Crystal & Symmetry & System & Theory & Remark & Segregation energy to the dislocation with E$_{F}$ at VBM + 0.1 eV, sign chosen so that positive means attraction [eV] & Segregation energy to the dislocation with E$_{F}$ at VBM + 0.98 eV, sign chosen so that positive means attraction [eV] \\
\hline
Si & Fd-3m & Tl on Si's site at the 90° Shockley partial, Burgers vector 1/6⟨112⟩, line along ⟨110⟩, glide plane (111), core structure: glide set, with the single-period reconstruction, one defect per 15.4 Å of line & HSE06 on r²SCAN geometries & the same calculation in r2SCAN missed its lab check & 0.96 & 0.76 \\